Computed values

FeAlF5 (space group Immm), +2.25% uniaxial strain along [010], other dimensions held; DFT-PBEsol; max. atomic spin moment m_s 3.561 μ_B; E(ε) − E(0) 2.139 meV/atom; uniaxial stress (+ tensile, − compressive) 3.299 GPa
MgMn₂Se₄ (space group Fd-3m); DFT (LDA); max. atomic spin moment m_s 2.103 μ_B
LiCrS₂ (space group C2/m), uniaxially strained by +1% along [001]; DFT-r2SCAN; max. atomic spin moment m_s 2.872 μ_B; vs expt.: unstrained LiCrS2 (P-3m1): ordered moment 2.26 μB (for Cr, powder neutron diffraction)
BaSrRuHfO₆ (space group F-43m); HSEsol; max. atomic spin moment m_s 1.179 μ_B
BaSrIrO₄ (space group I4mm); DFT-PBE (remark: doubtful); max. atomic spin moment m_s 0.144 μ_B
AgTiV₂O₆ (space group Cm); DFT-PBEsol; max. atomic spin moment m_s 1.051 μ_B
Rb2Mn2CoO4 (space group C2/c); DFT-r2SCAN; max. atomic spin moment m_s 4.360 μ_B
LiNbO3-type MnSnO₃; DFT-PBEsol; max. atomic spin moment m_s 3.894 μ_B
Fe₂Co₂PtNi (space group P4mm); DFT-PBEsol; max. atomic spin moment m_s 2.790 μ_B
Ti₃VO₈ (space group C2/m); WC; max. atomic spin moment m_s 0.816 μ_B
YGdO₃ (space group P3m1), uniaxially strained by -1% along [1-100]; DFT-PBEsol; max. atomic spin moment m_s 6.774 μ_B; E(ε) − E(0) 0.428 meV/atom; uniaxial stress (+ tensile, − compressive) -0.973 GPa
MgFe₂O₄ (space group I4₁/amd), uniaxially strained by -2.4% along [100]; WC; max. atomic spin moment m_s 3.834 μ_B; vs expt.: MgFe2O4 (spinel, Fd-3m): ordered moment 3.89 μB (for Fe, Fe3+ on tetrahedral A site, 14 mol% Mg on A sites, neutron diffraction)